Calculated properties

Q: What does HSE06+SOC give for holes in orthorhombic lanthanum gallate?
A: The Seebeck coefficient (1e+18 cm⁻³ doping, 300 K) is 777 uV/K, the Seebeck coefficient (1e+19 cm⁻³ doping, 300 K) is 578 uV/K, the Seebeck coefficient (1e+20 cm⁻³ doping, 300 K) is 382 uV/K and the Seebeck coefficient (1e+21 cm⁻³ doping, 300 K) is 192 uV/K.

Task: estimate the r2SCAN+SOC result for As2Ni4Sb2Zr3 (I-42m, #121) (remark: The undoped crystal's own electrons and holes change the coefficient by 10 μV/K or more up to 10¹⁸ per cm³ at 600 K and up to 10²⁰ at 900 K, and the second set's often at heavier doping and lower temperature too. Those values, of which some even have their sign reversed, hang on the gap, and on giving electrons and holes the same relaxation time. r2SCAN usually makes a gap too narrow. HSE06 gives these bands a gap of 0.75 eV).
Answer: Seebeck coefficient S of the undoped material at 300 K -372 uV/K, Seebeck coefficient S of the undoped material at 600 K -168 uV/K and Seebeck coefficient S of the undoped material at 900 K -178 uV/K